Calculated properties

| Compound | Symmetry | Method | Result |
|---|---|---|---|
| SrMoO3 | P-1 | r2SCAN+U | electron effective mass for density of states calculations 4.2 m_e; effective density of states at the conduction band edge at 300 K 2.2e+20 cm⁻³; energy separation to the next conduction band of the same spin 0.00 eV; effective hole mass 2.3 m_e; valence-band density-of-states effective mass 4.8 m_e; valence band effective density of states Nv at 300 K 2.6e+20 cm⁻³ |
| UAu2 | P6/mmm | DFT (r2SCAN) | ε″ (interband, 3 eV) 13; ε″ (interband, 5 eV) 7.3 |